First-principles data

Formula; Space group; measured; Theory; Result
ruarsite (RuAsS); P21/c; optical gap 1.2 eV (arsenopyrite type, 298 K, approximate, diffuse reflectance); HSE; theoretical electronic band gap 1.65 eV
Sb2Al2P3As; P3m1, trigonal; -; DFT-LDA; volume per atom 24.4 Å³/atom